Computed values

Formula	Space group	Functional	E_form [eV per atom]
orthorhombic NiMn₂NbAs₂	Pmc2₁	r²SCAN	-0.43
cubic AlMnRh₂	Fm3̄m	r²SCAN	-0.85
monoclinic ZrLi₂S₃	C2/m	r²SCAN	-1.73
tetragonal SnHg₂SiAs₄	I4̄	r2SCAN+rVV10	-0.04
monoclinic TeCl	C2/m	rev-vdW-DF2	-0.46
tetragonal Th₃Cr₂N₆	I4/mmm	r²SCAN	-1.48
orthorhombic CoFeZr	Imma	r²SCAN	-0.21
defect chalcopyrite CdIn2Te4	I-4	HSE06+D3	-0.42
tetragonal HgLi₂Cl₄	I4̄2m	r2SCAN+rVV10	-1.52
triclinic Ga₄Pb₃O₁₂	P1̄	r²SCAN	-1.45
trigonal Ti₂ScN₃	P3̄m1	r²SCAN	-2.02
cubic ordered In₀.₂₅Al₀.₇₅Sb	P4̄3m	r2SCAN+rVV10	-0.22
rock-salt scandium monoselenide	-	r²SCAN	-1.80
Ti3C2N	P-3m1	r²SCAN	-1.34
rhombohedral InBiCa₂O₆	R3	r²SCAN	-2.15
tetragonal Th₅PSe₄	I4/m	r²SCAN	-1.75
trigonal WTiP₂	P3̄m1	r²SCAN	-0.81
Ba2LaFe3O9	P-3m1	r²SCAN	-2.43
K2TeS4	C2/m	r2SCAN+rVV10	-0.75
orthorhombic NbZrB₂	Amm2	r²SCAN	-0.79
tetragonal Pd₄Fe₃	I4/mmm	r²SCAN	-0.13
HgZn2Te2S	Cmc21	r2SCAN+rVV10	-0.48
orthorhombic Mg₂AsN₃	Cmc2₁	r²SCAN	-0.66
monoclinic Sr₃LaC₂N₄F₅	Cm	HSE06	-2.44